supported Ru_2 cluster on 1L HfS2 (1T polytype) | r2SCAN+rVV10 (remark: this method missed its lab check; reactions weren't searched for, so a lower one may exist) | energy of a surface-bond-breaking form relative to the ground-state intact form -1.06 eV
6-atom Ir nanocluster on adsorbate-free beta-Si3N4(0001) | r2SCAN+rVV10 (remark: the surface is metastable, as it has a lower form; this method missed its lab check; reactions weren't searched for, so a lower one may exist) | energy of a surface-bond-breaking form relative to the ground-state intact form 0.01 eV
Ni_2 cluster adsorbed on the α-cristobalite SiO2(101) surface at a coverage of 4.9 single silanols/nm² | r2SCAN+rVV10 (remark: this method missed its lab check; reactions weren't searched for, so a lower one may exist) | energy of a surface-bond-breaking form relative to the ground-state intact form -1.95 eV
Mo6/Cu(111) | r2SCAN+rVV10 (remark: this method missed its lab check; reactions weren't searched for, so a lower one may exist) | energy of a surface-bond-breaking form relative to the ground-state intact form -0.50 eV
a 3-atom Co cluster on monolayer MoSe2 | r2SCAN+rVV10 (remark: this method missed its lab check; reactions weren't searched for, so a lower one may exist) | energy of a surface-bond-breaking form relative to the ground-state intact form -2.40 eV
clean distorted cubic TaN(100) surface with an adsorbed Ta_6 cluster | GGA-PBEsol (remark: a soft, vacancy-free slab, unlike the real crystal; the same calculation in r2SCAN+rVV10 missed its lab check; reactions weren't searched for, so a lower one may exist) | energy of a surface-bond-breaking form relative to the ground-state intact form -0.34 eV